Calculated properties

orthorhombic Mg3S3SeZn (space group Amm2) | PBE | mean distance from Mg to its 4 nearest neighbours 2.484 Å
rhombohedral AsBi4Ga4In4Sb3 (space group R3m) | PBE+D3 | density of states within about 0.4 eV of the Fermi level 0.134 states/eV per atom
hexagonal GaInSe2 (space group P63mc), freestanding sheet, thickness of 2 layers | HSE06@PBE (remark: doubtful) | electron affinity 4.1 eV
Sn2GeSiO8 (space group Pm) | PBE | lattice constant a 4.555 Å | lattice constant b 3.035 Å | lattice constant c 9.251 Å | β of the conventional cell 90.48 °
trigonal CaP2Zn2 (11-20) (space group P-3m1), film thickness 6.0 Å | HSE06 | calculated smallest direct gap 1.585 eV
monoclinic GeSiW (space group Cm), neutral W-site vacancy (V_W) (next to 8 Ge and 2 Si), 36-atom simulation cell | LDA | density of states within about 0.4 eV of the Fermi level 0.193 states/eV per atom
tetragonal F2HfS (space group P4/mmm), neutral F-site vacancy (V_F), 32-atom simulation cell | r2SCAN | mean outward shift of the defect site's first shell of neighbours -0.057 Å | largest shift of a host atom 0.137 Å
C54 Si2Ti (010), film thickness 4.1 Å | PBE | work function 4.4 eV; vs lab value: Si2Ti (Fddd): work function = 4 eV
rhombohedral S4SeZn5 (space group R3m) | Stillinger-Weber (force field) (remark: without LO-TO splitting) | highest zone-center phonon 467 cm⁻¹
cubic BN (110), film thickness 5.1 Å | WC | electron affinity 4.1 eV; vs lab value: BN (cubic, F-43m): electron affinity = -0.3 eV
BiSb3Se6, Cd substituting for Sb (Cd_Sb) (site 1 of 3) in a sheet, 1 out of 6 | LDA (remark: doubtful: it includes the strain energy of another functional's geometry) | substitution energy 0.0 eV
BiSbS3 (space group Cm), sheet, 2 layers | PBE+D3(BJ) | cleavage energy 0.4 J/m²